Simulation summary

## orthorhombic Ta1 W5 (Cmmm)
LAK results
remark: doubtful: it includes the strain energy of another functional's geometry
formation energy: 0.0 eV per atom

## rhombohedral As2 Ga1 In4 P3 (R3m)
GFN1-xTB (tight binding) results
elastic constant C44: 19.30 GPa
Poisson's ratio (Hill average): 0.347
Vickers hardness (empirical estimate): 3.231 GPa
longitudinal speed of sound in a polycrystal: 4.300 km/s
transverse speed of sound in a polycrystal: 2.082 km/s
elastic Debye temperature: 235.2 K